## bare Rh(111), C atom (in CH3AlCl; bonded to 3 H and Al) of reacted AlMe2Cl (split into CH3AlCl (on Rh) and CH3 (on Rh)), coverage 1.01 per nm²
PBEsol ΔSCF on r2SCAN+rVV10 geometries results
remark: not checked against measurements; other products may be lower
ΔE_B(C 1s) relative to C bound to 3 H and Al in gaseous Me2AlCl, after adding the work function Φ of the adsorbate-free surface: -1.57 eV